According to r2SCAN+rVV10, K₂SbH [I4mm, no. 107] has a formation energy of -0.43 eV per atom.

At the DFT-r2SCAN level, the Ir-Cu-Zn compound IrCu₂Zn [C2/m, no. 12] shows a formation energy of -0.05 eV per atom.